Compound	Space group	Case	Functional	Energy relative to the I-4 ordering with 100% unlike pairs [meV per atom]
ordered Na0.5Li0.5BO2	I-4, tetragonal	I-4-type order, 33% pairs of dissimilar atoms	MACE-MPA-0 (machine-learned potential)	-1.198